Simulation summary

tetragonal Cu₂ScPd (P4/mmm, No. 123) by LDA => N(E) within ~0.2 eV of EF 0.846 states/eV per atom, mean magnitude of the group velocity on the Fermi surface 3.082 10⁵ m/s
Ga3AlAs4 (P3m1), +3.6% uniaxial strain along [0001], other dimensions held by LDA => calculated band gap 0.33 eV; vs measured: Ga0.75Al0.25As (alloy, F-43m): band gap 1.81 eV (film, 300 K, direct, reflectivity)
WAs (P63mc) by PBEsol => D_calc 12.74 g/cm³, mean nearest-neighbor separation 2.535 angstrom, lattice parameter a 2.969 angstrom, unit cell dimension c 8.835 angstrom, ⟨dNN⟩ (As site, 4-fold coordination) 2.544 angstrom
tetragonal CuRhO₂ (I4₁/amd, No. 141) by PBE => D_calc 7.584 g/cm³, mean nearest-neighbor separation 2.088 angstrom, lattice parameter a 5.862 angstrom, unit cell dimension c 10.12 angstrom, ⟨dNN⟩ (Cu site, 6-fold coordination) 2.376 angstrom
rhombohedral La₂FeGaO₆ (R3̄, No. 148) by CHGNet 0.3.0 (machine-learned potential) => volume 12.3 Å^3/atom
NiAs-type MoN (P6₃/mmc, No. 194), +2.25% biaxial strain in the (0001) plane by PET-OMat-S (machine-learned potential) => E_strained − E_unstrained 17.67 meV/atom, average in-plane normal stress (+ tensile, − compressive) 11.94 GPa
TaGe (F-43m) by AM05 (remark: without LO-TO splitting) => top zone-centre optical mode 241 cm-1
orthorhombic HfTiO₄ (Pmmn, No. 59) by PBE => lattice parameter a 3.465 angstrom, lattice constant b 3.537 angstrom, unit cell dimension c 10.48 angstrom, D_calc 7.506 g/cm³, mean nearest-neighbor separation 1.981 angstrom, shortest Ti–neighbor distance in the first coordination shell 1.940 angstrom; vs measured: HfTiO4 (Pbcn): density 7.21 g/cm³
cubic LiNiAl₂ (Fm3̄m, No. 225) by SCAN => N(E) within ~0.2 eV of EF 0.236 states/eV per atom, mean magnitude of the group velocity on the Fermi surface 9.775 10⁵ m/s
orthorhombic Sc₂GeSi (Amm2, No. 38), -0.5% biaxial strain in the (001) plane by PBE => volume 18.5 Å^3/atom
Ga3AlB2N6 (Cm) by HSE06@PBE => calculated band gap 4.12 eV
tetragonal TiHfCN (P4/mmm, No. 123), +0.8% uniaxial strain along [001] by r²SCAN => volume 11.1 Å^3/atom